| Compound | Space group | Case | Functional | Result | measured |
|---|---|---|---|---|---|
| intermetallic Sc2PtCd | #225 | - | r²SCAN, from the Fermi surface | average plasma frequency 4.54 eV | - |
| Li2BiInS4 (lithium bismuth indium sulfide) | #13 | - | r2SCAN | formation energy from the elements -0.94 eV per atom | - |
| SrBe2As2 (strontium beryllium arsenide) | #164 | temperature: 300, grain: 50 | Boltzmann equation in PET-MAD, on a structure that the potential relaxed and DFT didn't | MLIP-BTE fraction of phonon thermal conductivity arising from intermode tunneling at 300 K 1 %; Γ_4ph/Γ_total of heat-carrying modes (300 K, BTE, ML potential) 14 %; phonon mean free path at 50% cumulative lattice thermal conductivity at 300 K (BTE, machine-learning potential) 43.7 nm; mean LTC in 50 nm grains at 300 K from Boltzmann transport calculations using a machine-learned force field 9.48 W/m-K | - |
| YGaO3 | P63/mmc | - | HSE06 | computed smallest direct band-gap energy Eg,dir 4.68 eV; density 5.57 g cm⁻³ | - |
| Ta3O7 | I-4m2 | - | r²SCAN+rVV10 | net magnetic moment μ 0.00 μB/atom | - |
| Cs2W2O7 (cesium tungsten oxide) | #164 | - | r2SCAN | net magnetic moment μ 0.00 μB/atom | - |
| intermetallic SrCaPd4 | #216 | - | r2SCAN | computed band-gap energy 0.00 eV | - |
| TlAgTe (thallium silver telluride) | #62 | - | r2SCAN | formation energy from the elements -0.26 eV per atom | formation enthalpy -62.8 kJ/mol (298 K, EMF) |